Computed values

* c-BN, C-C pair (C_{N}–C_{N}), charge +1, spin 1/2, about C2v symmetry, nucleus: B with 4 N at 1.54 to 1.56 Å, 3.83 Å from the atom with the most spin, mean of 2 alike: r2SCAN on HSE06 geometries (remark: in a test radical the isotropic part was over 25% off the all-electron value) a_iso(¹¹B) 1.22 MHz, b(¹¹B) (A∥ = a + 2b) 1.80 MHz